First-principles data

compound; system; functional; VIE [eV]
gaseous Se(iPr)2; name: diisopropylselenium; ωB97M-V//ωB97X-D3(BJ); 7.92